SrCo2SiGe [I4mm] was studied in DFT-PBEsol, where its electronic DOS in a window of about ±0.2 eV centered on the Fermi energy equals 0.445 states/eV per atom, its G_Hill equals 64.48 GPa, its Young's modulus E in the Hill approximation equals 155.4 GPa, its C11 equals 198.8 GPa, its C12 equals 64.20 GPa and its C13 equals 58.53 GPa. Within hybrid DFT (HSE06), Y₂SbO₂ [No. 139] is found to have an electronic DOS in a window of about ±0.2 eV centered on the Fermi energy of 0.105 states/eV per atom. Within DFT-PBEsol, Ti5Co3 [P4/mmm] (at 12 GPa) is found to have an electronic DOS in a window of about ±0.2 eV centered on the Fermi energy of 0.854 states/eV per atom, an electron spin polarization in an energy window around E_F of 0.58 % and a largest atomic spin magnetic moment of 0.261 μB. PtRhCo₈ [No. 83] was studied in MS1, where its electronic DOS in a window of about ±0.2 eV centered on the Fermi energy equals 0.718 states/eV per atom, its electron spin polarization in an energy window around E_F equals -51.09 % and its largest atomic spin magnetic moment equals 1.898 μB. Within MS2, Hf₆Ga₂B [No. 123] is found to have an electronic DOS in a window of about ±0.2 eV centered on the Fermi energy of 0.652 states/eV per atom. MgScZn [No. 129] was studied in DFT-PBEsol, where its electronic DOS in a window of about ±0.2 eV centered on the Fermi energy equals 0.714 states/eV per atom, its G_Hill equals 40.53 GPa, its Young's modulus E in the Hill approximation equals 98.64 GPa, its C11 equals 93.45 GPa, its C12 equals 37.32 GPa and its C13 equals 43.42 GPa. Sc₂FeIn [No. 123] was studied in hybrid DFT (HSE06), where its electronic DOS in a window of about ±0.2 eV centered on the Fermi energy equals 0.189 states/eV per atom and its ⟨v_F⟩ equals 8.941 10⁵ m/s. Within DFT-PBEsol, RuSn₂ [No. 123] is found to have an electronic DOS in a window of about ±0.2 eV centered on the Fermi energy of 0.507 states/eV per atom, a ⟨v_F⟩ of 2.946 10⁵ m/s, a G_Hill of 50.42 GPa, a Young's modulus E in the Hill approximation of 131.5 GPa, a C11 of 200.6 GPa and a C12 of 66.70 GPa. SnIn₂GeP₄ [No. 42] (+3% biaxial strain in the (001) plane, other dimensions held) was studied in DFT (LDA), where its electronic DOS in a window of about ±0.2 eV centered on the Fermi energy equals 0.136 states/eV per atom. BeCu₃S₄ [No. 215] was studied in HSE03+SOC, where its electronic DOS in a window of about ±0.2 eV centered on the Fermi energy equals 0.386 states/eV per atom, its G_Hill equals 32.78 GPa, its Young's modulus E in the Hill approximation equals 87.30 GPa, its C11 equals 120.6 GPa, its C12 equals 69.25 GPa and its C44 equals 38.59 GPa. Pt₂Pb₃ [No. 164] (on the lattice of Pt2In3) was studied in DFT-PBEsol, where its electronic DOS in a window of about ±0.2 eV centered on the Fermi energy equals 0.423 states/eV per atom. Within OFR2, Ag₅Pd₃Al [No. 44] (+2.4% biaxial strain in the (010) plane) is found to have an electronic DOS in a window of about ±0.2 eV centered on the Fermi energy of 0.308 states/eV per atom.